Simulation summary

We ran PBEsol on In2Li3 (space group R-3m, No. 166) and found that its electron–phonon coupling constant times mean square phonon energy is 153 meV² and its logarithmically averaged phonon energy ħω_log is 13.9 meV.